A surface Ti atom (bonded to 5 N, and to N of the adsorbate; 0.1 Å below the adsorbate-free surface's top heavy atom; one of 2 alike) beside intact adsorbed N2H4 on clean TiN(100) (surface coverage 0.86 nm⁻²) was studied in r2SCAN+rVV10, where its smallest bonded Ti–N distance equals 2.05 angstrom, its longest Ti-N bond distance equals 2.14 angstrom and its interatomic distance of the Ti-N bond (substrate to adsorbate) equals 2.43 angstrom.